Task: estimate the r2SCAN meta-GGA result for the La-In-Sn compound La6InSn2 in #189.
Answer: density of states within about 0.2 eV of the Fermi level 1.228 states/eV per atom

Q: What does mBEEF give for the Sc-Au-Cu compound Sc4Au3Cu in #123?
A: The density of states within about 0.2 eV of the Fermi level is 0.611 states/eV per atom.

Q: What does r2SCAN meta-GGA give for B27 titanium monosilicide (under +1.5% shear between [010] and [001])?
A: The density of states within about 0.2 eV of the Fermi level is 0.278 states/eV per atom, the energy relative to the unstrained cell is 1.040 meV/atom and the shear stress is 1.498 GPa.

Task: estimate the DFT-LDA result for BaNbB4 in P6/mmm.
Answer: density of states within about 0.2 eV of the Fermi level 0.299 states/eV per atom

Q: What does r2SCAN+SOC give for CsPo in #216?
A: The density of states within about 0.2 eV of the Fermi level is 3.704 states/eV per atom and the mean Fermi velocity is 0.340 10⁵ m/s.

Task: estimate the DFT (PBEsol) result for the Mn-Au-Cu compound MnAuCu in #107.
Answer: density of states within about 0.2 eV of the Fermi level 0.320 states/eV per atom, mean Fermi velocity 7.066 10⁵ m/s, spin polarisation near the Fermi level -1.86 %, shear modulus (Hill average) 35.85 GPa, Young's modulus (Hill average) 99.63 GPa and elastic constant C11 157.2 GPa

Task: estimate the DFT (PBEsol) result for Ag4Si3 in I4mm (on the lattice of Ag4Al3) (remark: doubtful).
Answer: density of states within about 0.2 eV of the Fermi level 0.361 states/eV per atom

Q: What does r2SCAN meta-GGA give for In4NPBi2 in #156 (remark: doubtful: this method may have relaxed the cell to another structure than the given one)?
A: The density of states within about 0.2 eV of the Fermi level is 0.243 states/eV per atom.

Q: What does r2SCAN meta-GGA give for the Ta-Ru-Co compound TaRuCo2 in #139 (biaxially strained by +1.6% in the (001) plane, cell otherwise fixed)?
A: The density of states within about 0.2 eV of the Fermi level is 0.762 states/eV per atom, the mean Fermi velocity is 3.130 10⁵ m/s, the energy relative to the unstrained cell is 12.31 meV/atom and the mean in-plane stress, positive in tension is 9.575 GPa.

Task: estimate the r2SCAN meta-GGA result for Ca2RuCoSn4 in Amm2 (+1.5% biaxial strain in the (001) plane, other dimensions held).
Answer: density of states within about 0.2 eV of the Fermi level 0.491 states/eV per atom, energy relative to the unstrained cell 6.119 meV/atom and mean in-plane stress, positive in tension 2.900 GPa

Q: What does vdW-DF-cx give for indium scandium phosphide (In3Sc2P5) in #166?
A: The density of states within about 0.2 eV of the Fermi level is 0.230 states/eV per atom.

Task: estimate the HSE06 hybrid DFT result for InSbSTe2 in Cm.
Answer: density of states within about 0.2 eV of the Fermi level 0.362 states/eV per atom